First-principles data

CsAuBr3 (I4/mcm) by r²SCAN+rVV10 → ρ_calc 5.74 g/cm³, E_hull (compound itself excluded from the hull) -42 meV/atom, cohesive energy E_c 2.83 eV per atom, electronic density of states at the Fermi level N(E_F) 0.07 per eV per atom